Simulation summary

The (100) surface of EuTiO3Cl [C2/m] (9.3 Å film) was studied in HSE06, where its ionization energy equals 7.01 eV.
ZrCoNiZn [F-43m] was studied in PET-OMat-S (machine-learned potential), where its average volume per atom equals 14.0 A^3/atom.
Within PET-MAD-S 1.6 (machine-learned potential), Pt2RhRu3 [P3m1] is found to have an average volume per atom of 14.2 A^3/atom.
Within HSE06, neutral interstitial chlorine in BeRbCl3 [C2/m] (supercell of 30 atoms) is found to have a theoretical largest energy gap near the Fermi level of 4.400 eV, a theoretical energy gap between occupied and unoccupied states of 2.189 eV, a total magnetic moment per cell of 1 μB and a maximum atom-resolved spin moment of 0.378 μB.